First-principles data

Task: estimate the HSE06 hybrid DFT result for Ga on Al's site next to Zr on Al's site in alpha-Al2O3 [R-3c] (charge 0, spin 1/2, about C1 symmetry, nucleus: Ga with 6 O at 1.89 to 2.08 Å, part of the defect, 2.85 Å from the atom with the most spin) (remark: this charge is never the stable one; the isotropic part lacks core polarization).
Answer: ⁶⁹Ga isotropic hyperfine coupling -8.51 MHz and b(⁶⁹Ga) (axial hf term, A∥ = a + 2b) 0.88 MHz

Q: What does harmonic transition-state theory on optB88-vdW//rev-vdW-DF2 give for the reaction Rh(MeCp)* + H* → Rh* + MeCpH* on Rh(211) (MeCpH: 1-methylcyclopentadiene) (remark: the same calculation in rev-vdW-DF2 missed its lab check on barriers; an adsorbate's ring lies on the surface, and has nearly left its metal; the saddle is only one stage's, and another may be higher; the barrier may be too low, as DFT didn't follow the whole path; DFT didn't follow the whole path)?
A: The log10 of the forward rate constant in s⁻¹ at 200 °C, per site at unit coverages is -3.8, the log10 of the forward rate constant in s⁻¹ at 300 °C, per site at unit coverages is -1.1 and the log10 of the forward rate constant in s⁻¹ at 400 °C, per site at unit coverages is 0.9.

Q: What does rev-vdW-DF2 on r2SCAN+rVV10 geometries give for the reaction Ge-Ge + HCl → Ge-Cl + H-Ge of one molecule with one Ge-Ge bond in non-crystalline GeSe (at a single 2.6 Å bond chosen to give a low transition state, with the attacked Ge bonded to 3 Se and 1 Ge and the departing Ge bonded to 2 Se and 1 Ge at 92° and 93° to the bond) (remark: barely checked against measurements; a learned potential made the glass; probably about 0.2 eV too low, to judge by coupled cluster on molecules; the highest of 2 saddles; the attacked bond doesn't fully break)?
A: The energy of the transition state with respect to the separated reactants (free molecule and glass) is 0.83 eV and the energy barrier relative to the most stable pre-reaction complex at the bond is 0.82 eV.

Q: What does r2SCAN+rVV10 give for H-covered cubic TaN(100) at a coverage of 1.3 H atoms/nm², starting from the clean surface (in-plane supercell area: 0.77 nm2) (remark: the starting surface has a lower form)?
A: The electron work function is 3.58 eV and the work function change upon surface modification is 0.46 eV.

Q: What does r2SCAN with semicore states give for an O atom (bonded to 1 In and 2 Ga at 1.85 to 2.08 Å) in non-crystalline In-Ga oxide of metal composition In:Ga = 1:1 (sample 6, generated by quenching, no defect introduced) (remark: such values missed their lab check; a learned potential made the glass)?
A: The oxygen-17 quadrupolar coupling C_Q is 4.97 MHz.

Task: estimate the PBE0-D3(BJ)/SMD//B3LYP-D4 result for aqueous-phase Si–O bond scission by H₃PO₄ + H₃O⁺ in the SiO₂ model cluster Si(OH)₃-OSiH₃ (1 M pre-complexed etchant, +3 explicit H2O, associative route) (remark: this method missed its lab check).
Answer: reactant-complex free energy at 25 °C, referenced to the free reactants 13.2 kJ mol⁻¹, G_rel of the 1st TS (Si–O formation with 2-fold H transfer, 25 °C, separated reactants as reference) 69.6 kJ mol⁻¹, free energy of intermediate 1 (adduct) at 25 °C with respect to the separated reactants 55.0 kJ mol⁻¹, ΔG of TS2 vs. separated reactants (H transfer, 25 °C) 75.3 kJ mol⁻¹, Gibbs free energy of the second intermediate (adduct) relative to the separated reactants at 25 °C 67.9 kJ mol⁻¹ and Gibbs energy of the third activated complex (breaking of the Si-O bond and transfer of H) minus that of the separated reactants at 25 °C 72.0 kJ mol⁻¹

Q: What does HSE06 ΔSCF on r2SCAN+rVV10 geometries give for a C atom (in C3H5O2; bonded to 3 H and C) of reacted EtCOOH (split into C3H5O2 (on Zr) and H (on O)) on pristine monoclinic ZrO₂(1̄11) (surface coverage 0.75 nm⁻²) (remark: not checked against measurements; other products may be lower)?
A: The ΔBE C 1s (ref. C bonded to 3 H and C in gas-phase EtCOOH) is -0.84 eV.

Q: What does r2SCAN meta-GGA give for Mg on Ga's site next to interstitial Li in zinc-blende GaAs [F-43m] (charge 0, C2v symmetry, local vibrational mode: the 5th highest of 6, shared by the defect's Mg and Li)?
A: The harm. freq. is 322 cm⁻¹, the harmonic frequency with ⁶Li replacing ⁷Li at the defect's Li site is 325 cm⁻¹ and the harmonic frequency with ²⁶Mg replacing ²⁴Mg at the defect's Mg site is 314 cm⁻¹.

Task: estimate the r2SCAN on HSE06 geometries result for F on O's site next to Zn on Ga's site in beta-Ga2O3 [C2/m] (charge +1, spin 1/2, on the Ga site with 4 O at a mean 1.84 Å and the O site with 3 Ga at a mean 1.91 Å, about C1 symmetry, nucleus: Ga with 4 O at 1.82 to 1.88 Å, 3.28 Å from the atom with the most spin).
Answer: CQ(⁶⁹Ga) 21.0 MHz and integrated spin magnetization in the atom's Voronoi volume -0.003 electrons

Q: What does r2SCAN meta-GGA give for an O atom (neighbours Ga at 1.82 Å (which has 4 O), Ga at 1.87 Å (4 O), Ga at 2.00 Å (4 O); 2.47 Å from the defect) at an O vacancy holding one H (charge -1; as H on metal; the missing O was bonded to 1 In, 2 Ga and 1 Zn; nearest metals In at 1.6 Å, Ga at 2.0 Å, Ga at 2.1 Å, Zn at 2.7 Å and Ga at 3.5 Å) in amorphous 2:3:1 indium-gallium-zinc oxide (remark: not checked against measurements; a learned potential made the glass; it may ionize in a larger cell; metals trap two of the electrons, and in HSE06 such forms are almost never as stable as charge +1; without the cell's charged background, about 0.2 eV higher per unit of positive charge; with the core hole its sign may differ)?
A: The initial-state ΔBE(O 1s) vs. the O mean in the defect-free film is 0.19 eV and the initial-state ΔBE(O 1s) vs. the same atom without the defect is -0.63 eV.

Task: estimate the LAK on r2SCAN geometries result for a Zn atom (bonded to 4 O; 3.55 Å from the defect) at interstitial H (charge -1; as a hydroxyl; nearest metals Zn at 2.4 Å, Ga at 2.6 Å, Zn at 2.6 Å, Ga at 2.6 Å and Zn at 3.0 Å) in non-crystalline Ga-Zn oxide of metal composition Ga:Zn = 1:2 (remark: such values missed their lab check; a learned potential made the glass; metals trap two of the electrons, and in HSE06 such forms are almost never as stable as charge +1; the sign means little, as η is near 1).
Answer: ⁶⁷Zn C_Q 22.9 MHz

Q: What does HSE06 hybrid DFT give for the Mg–Mo complex (Mg_In–Mo_In) in c-In₂O₃ (charge +1, spin 1/2, on the In site with 6 O at a mean 2.18 Å and the In site with 6 O at a mean 2.19 Å, about C1 symmetry, nucleus: In with 6 O at 2.12 to 2.29 Å, 3.34 Å from the atom with the most spin)?
A: The integrated spin magnetization in the atom's Voronoi volume is 0.011 electrons, the site-projected net spin of s character (PAW sphere) is 0.009 electrons, the site-projected net spin of p character (PAW sphere) is 0.005 electrons and the d contribution to the site's PAW-sphere spin magnetisation is 0.001 electrons.

Q: What does LAK on r2SCAN geometries give for an H atom (of a hydroxyl; nearest O at 0.978 and 1.97 Å; its O has Zn at 2.13 Å (which has 5 O), In at 2.17 Å (6 O), In at 2.27 Å (6 O)) at interstitial H (charge +1; as a hydroxyl; nearest metals Zn at 2.4 Å, In at 2.5 Å, Zn at 2.5 Å, In at 2.9 Å and Zn at 3.1 Å) in non-crystalline In-Zn oxide of metal composition In:Zn = 2:1 (remark: such values missed their lab check, which had only other elements; a learned potential made the glass)?
A: The C_Q(²H) is 0.258 MHz and the EFG asymmetry parameter η is 0.05.

Q: What does HSE06 hybrid DFT give for Tc replacing Si (Tc_Si) in beta-Si₃N₄ (spin state with total moment 1 μB for defect charge +2 and 2 μB for defect charge +1) (remark: such values missed their lab check)?
A: The FWHM at 0 K of the luminescence from electron capture by a centre of charge +2 is 0.52 eV.

Q: What does HSE06 on r2SCAN geometries give for an O atom (bonded to 4 In; to 3 In without the defect; 3.42 Å from the defect) at an O vacancy holding one H (charge -1; as H on metal; the missing O was bonded to 4 In; nearest metals In at 1.7 Å, In at 1.8 Å, In at 2.2 Å, In at 2.4 Å and Zn at 3.2 Å) in amorphous 5:1:3 indium-gallium-zinc oxide (remark: such values missed their lab check; a learned potential made the glass; it may ionize in a larger cell; metals trap two of the electrons, and in HSE06 such forms are almost never as stable as charge +1)?
A: The oxygen-17 quadrupolar coupling C_Q is 3.12 MHz.

Task: estimate the r2SCAN+rVV10 result for (Sb, Li) co-doped TiO₂ in the α-PbO₂ structure (3 Sb and 1 Li on Ti sites per 16 f.u.) (lowest in energy of the arrangements tried, cell shape and volume relaxed, space group C2) (remark: not checked against measurements; the α-PbO2-type cell's phonons weren't tested).
Answer: mean titanium–ligand distance 1.939 Å, CN_eff(Ti) 5.5, mean antimony–ligand distance 1.980 Å, CN_eff(Sb) 6, mean lithium–ligand distance 2.076 Å and CN_eff(Li) 5.6

Q: What does RPBE//rev-vdW-DF2 give for the elementary step ScBr₃* → ScBr₂* + Br* on Al₃Sc(111) (Al/Sc termination, H precoverage 10.3 nm⁻²) (periodic surface cell of 1.16 square nanometres) (remark: the barrier may be too high, as the path starts above the reactants' lowest state; no saddle was found on the path)?
A: The barrier along the proposed path, relative to the adsorbed reactant is 1.00 eV, the highest energy on the proposed pathway, relative to the vapor-phase reactant is -0.33 eV and the change in energy of the proposed path's highest point on going from the clean to the covered surface, both measured from the gas is 0.89 eV.

Task: estimate the r2SCAN meta-GGA result for diffusion of the pair of substitutional As and a vacancy on Si sites along the (113) twin boundary in C54 TiSi2 (lattice parameters labelled so that a < b < c) (remark: not checked against measurements).
Answer: ΔEm ([11̄0]) 1.14 eV, activation energy for in-plane migration normal to [11̄0] 1.55 eV, lowest activation energy for migration along the boundary minus that in the bulk 0.44 eV and migration barrier in the easiest direction minus the bulk's, plus the segregation energy -1.33 eV

Task: estimate the r2SCAN meta-GGA result for Ti on Ta's site in Ta5N6 [P63/mcm] (the lowest of the inequivalent sites).
Answer: net Bader charge of titanium 1.92 e, Ti site moment, m(Ti) 0 μ_B, relaxation volume -2.1 Å^3 and shortest titanium-nitrogen distance 2.11 Å

Task: estimate the r2SCAN on r2SCAN+rVV10 geometries result for a surface O atom (bonded to H and 2 Hf, and to Hf of the adsorbate; 0.2 Å above the adsorbate-free surface's top heavy atom) beside the adsorbed product of the step O-Hf(NMe2)3* + H2O → O-Hf(NMe2)2(OH)* + HNMe2 (earlier: Hf(NMe2)4 binds at O-H and loses NMe2 as HNMe2) on hydroxylated m-HfO₂(001) slab with 7.6 bridge-bonded OH per nm² of surface (surface coverage 0.95 nm⁻²) (remark: the product may have lower forms).
Answer: Bader atomic charge q(O) in the electronic ground state -1.36 e and final-state Bader charge of O, including the core-hole charge -1.02 e

Q: What does r2SCAN meta-GGA give for a Zn atom (bonded to 4 O; 3.67 Å from the defect) at an O vacancy holding one H (charge -1; as H on metal; the missing O was bonded to 2 Ga and 1 Zn; nearest metals Ga at 1.5 Å, Ga at 1.5 Å, Zn at 2.0 Å, Zn at 3.8 Å and In at 3.8 Å) in amorphous InGaZnO₄ (a-InGaZnO₄) (remark: not checked against measurements; a learned potential made the glass; metals trap two of the electrons, and in HSE06 such forms are almost never as stable as charge +1; without the cell's charged background, about 0.2 eV higher per unit of positive charge; with the core hole its sign may differ)?
A: The initial-state ΔBE(Zn 1s) vs. the Zn mean in the defect-free film is -0.39 eV and the initial-state ΔBE(Zn 1s) vs. the same atom without the defect is 0.04 eV.

Q: What does PBEsol at r2SCAN's lattice give for Mg replacing Ga (Mg_Ga) in wurtzite GaN (charge -1, C3v symmetry, local vibrational mode: the highest of 2, 2-fold degenerate, in a phonon gap) (remark: its lab check passed, but had no case like this)?
A: The harm. freq. is 362 cm⁻¹.

Q: What does r2SCAN on r2SCAN+rVV10 geometries give for a Ti atom (in C9H24N3Ti; bonded to 3 N, and to O of the surface) of the adsorbed product of the step O-H* + Ti(NEtMe)4 → O-Ti(NEtMe)3* + HNEtMe on hydroxylated anatase TiO2(001), with 4.7 terminal OH per nm² (coverage 0.78 per nm²) (remark: the real surface's full reconstruction is left out; the product may have lower forms)?
A: The Bader atomic charge q(Ti) in the electronic ground state is 2.03 e, the final-state Bader charge of Ti, including the core-hole charge is 1.77 e and the gain in QTAIM electron population of the adsorbate due to the core hole (exaggerates the charge transfer) is 0.18.

Task: estimate the TASK result for interstitial O at the interfaces of SiO₂ on both polar surfaces of GaN (0.2 Å into the GaN from interface 1, the Ga face, (0001), of GaN against SiO2, bonded to 4 Ga at charge +2, bonded to 3 Ga at charge -2) (remark: one site in one model; includes a wider rearrangement of the stack; the defect moves or rebonds away from this site; its depth differs with its charge; the same calculation in HSE06 missed its lab check).
Answer: E(+2/+1) − EV, with EV of GaN 0.56 eV and E(+1/0) − EV, with EV of GaN 0.67 eV

Task: estimate the optB88-vdW//rev-vdW-DF2 result for CCHCHCC(a) → CHCHCC(a) + C(a), RuAl(110), Al/Ru termination (remark: the same calculation in rev-vdW-DF2 missed its lab check).
Answer: transition-state energy relative to the adsorbed reactant 1.45 eV

Q: What does r2SCAN with a full core hole give for an O atom (neighbours In at 2.05 Å (which has 4 O), In at 2.20 Å (6 O), In at 2.45 Å (6 O), In at 2.49 Å (6 O); 2.19 Å from the defect) at an O vacancy (charge +2; the missing O was bonded to 2 In and 2 Zn; nearest metals In at 2.2 Å, Zn at 2.2 Å, In at 2.3 Å, Zn at 2.8 Å and Zn at 3.4 Å) in non-crystalline In-Zn oxide of metal composition In:Zn = 1:2 (smeared by 1 eV, energy axis anchored to the peak position measured for ZnO) (remark: not checked against measurements; a learned potential made the glass)?
A: The maximum cross-section σ_max of the 1st of 2 O K-edge absorption peaks is 1.07 Mb and the σ_abs at O K-edge peak 2 of 2 is 0.70 Mb.

Q: What does rev-vdW-DF2 give for a bilayer of GaSe-type GaInSe2 (Se-Ga-In-Se from the bottom) on ZrSe2 in AbC BaaB stacking (sites lettered from the bottom, anions in capitals, strained to a common lattice) (remark: not checked against measurements)?
A: The energy of the valence band top measured from the vacuum level above is -6.094 eV and the conduction band minimum relative to the top vacuum level is -5.598 eV.

Task: estimate the r2SCAN+rVV10 result for polar orthorhombic (Pca21) ZrO2 with Ca on 6.25% of the cation sites and Mo on 6.25% of the cation sites (stress-free, one quasi-random Zr28Ca2Mo2O64 cell, uniform polarization reversal with oxygen crossing the cation planes, through Pbcm) (remark: not checked against measurements).
Answer: polarisation switching barrier 113.3 meV per formula unit, energy of the switched state relative to the initial state, with the dopant sites unchanged 2.2 meV per formula unit and switched charge density along c divided by two (Ps) 67.4 μC/cm2

Task: estimate the HSE06 hybrid DFT result for Gd on Zr's site in HfZrO4 [Cmmm].
Answer: gadolinium displacement from the lattice site in the +1 charge state 0.08 Å

Task: estimate the HSE06 + Boltzmann transport with a constant mean free path result for Mg₃Pt [P6₃cm] (cell and coordinates from the r²SCAN meta-GGA) (remark: not checked against measurements).
Answer: relative resistivity change in a transverse magnetic field (orbital effect, averaged over three axes, B times mean free path of 100 T nm) 10 %, relative resistivity change in a transverse magnetic field (orbital effect, averaged over three axes, B times mean free path of 1000 T nm) 150 %, longitudinal orbital MR (three-axis average, field × mean free path = 100 T nm) 4.4 % and longitudinal orbital MR (three-axis average, field × mean free path = 1000 T nm) 45 %

Q: What does PBE0-D3(BJ)/SMD//B3LYP-D4 with 12 explicit outer waters give for the formation of neutral [Pt(CH₂N₅)(OH)(H₂O)₂] and H⁺ from the [Pt(CH₃N₅)(OH)(H₂O)₂]⁺ cation in water (ligand, in any protonation state: 5-aminotetrazolate) (remark: the same calculation in ωB97M-V/SMD missed its lab check; the method's mean absolute error on like measurements is 2.2 log units)?
A: The pKa (25 °C) is 2.8.

Q: What does DD-r2SCAN give for the In–Ni complex (In_Si–Niᵢ) in Si-I (spin state with total moment 0 μB for defect charge +1 and 1 μB for defect charge 0) (remark: such barriers missed their lab check, and real ones can be far lower)?
A: The classical activation energy for hole capture at charge 0, from the CC diagram is 0.02 eV and the Marcus barrier for valence-band hole capture by the 0 charge state is 0.02 eV.